Computed values

HgBeP [No. 194] / DFT (r2SCAN) / N(E) within ~0.2 eV of E_F: 0.311 states/eV per atom
Sn4PbSi3 [No. 38] / DFT (PBEsol) / N(E) within ~0.2 eV of E_F: 0.118 states/eV per atom